Simulation summary

According to PET-MAD-S 1.6+D3(BJ) (machine-learned potential), Bi2STeCl2 in P3m1 (uniaxial [0001] strain of -1%) (remark: without LO-TO splitting) has a highest-frequency Γ mode without LO–TO splitting of 253 cm-1.

At the r²SCAN level, Al2AsSb in P-4m2 (remark: without LO-TO splitting) shows a highest-frequency Γ mode without LO–TO splitting of 365 cm-1.

According to rVV10, LiS8 in P-1 (external pressure of 6 GPa) (remark: without LO-TO splitting) has a highest-frequency Γ mode without LO–TO splitting of 686 cm-1.

At the PET-OMat-S (machine-learned potential) level, NbZr2C in Cmcm (remark: without LO-TO splitting) shows a highest-frequency Γ mode without LO–TO splitting of 473 cm-1.

At the PBEsol level, ordered AlP0.5As0.25Sb0.25 in R3m (remark: without LO-TO splitting) shows a highest-frequency Γ mode without LO–TO splitting of 429 cm-1.

At the r²SCAN level, Ti5In3 in Cmmm (remark: without LO-TO splitting) shows a highest-frequency Γ mode without LO–TO splitting of 265 cm-1.

According to PBEsol, Mn3MoRu2 in P4/mmm (remark: doubtful; without LO-TO splitting) has a highest-frequency Γ mode without LO–TO splitting of 268 cm-1.

According to SevenNet-l3i5 (machine-learned potential), HfPtZn in Cmcm (remark: without LO-TO splitting) has a highest-frequency Γ mode without LO–TO splitting of 218 cm-1.